First-principles data

PBE predicts that Sn$_3$SeTe$_2$ (P-3m1) (under 8 GPa) has a volume of 27.1 Å³/atom.
PBE predicts that TiSi$_2$O$_6$ (C2) has a volume of 15.1 Å³/atom.